{"formula": "monoclinic Sn2GeSiO8", "sg": "C2/m, #12", "xc": "DFT (r2SCAN)", "hole mass (harmonic mean over directions) [m_e]": 1.392}
{"formula": "tetragonal FeSe", "sg": "P4/nmm, #129", "xc": "rev-vdW-DF2", "remark": "not the ground state; doubtful", "density of states within about 0.2 eV of the Fermi level [states/eV per atom]": 0.765, "mean Fermi velocity [10⁵ m/s]": 2.425}
{"formula": "Sr2HfTiO6", "sg": "Amm2", "xc": "DFT (PBEsol)", "mean electron effective mass [electron masses]": 2.26}
{"formula": "Ca2ZnMoO6", "sg": "I4/m", "case": "on the lattice of Sr2ZnMoO6", "xc": "DFT (PBEsol)", "mean distance to the nearest neighbour [Å]": 2.050, "mean distance from the Ca site to its 12 nearest neighbours [Å]": 2.811}